Simulation summary

Calculations on a substitutional germanium impurity at the aluminum site in AlN (aluminium nitride) (charge 0, spin 1/2, about Cs symmetry, nucleus: Al with 4 N at 1.86 to 1.90 Å, 3.17 Å from the atom with the most spin, mean of 2 alike) with hybrid DFT (HSE06) (remark: this charge is never the stable one) yield a quadrupole coupling constant C_Q(²⁷Al) of 2.05 MHz, a η of 0.72, a N↑ − N↓ in the atom's Voronoi cell of 0.009 electrons, a N_s↑ − N_s↓ in the atom's PAW sphere of 0.001 electrons, a local p-channel spin population (PAW-sphere projection) of 0.002 electrons and a d contribution to the site's PAW-sphere spin magnetisation of 0.002 electrons.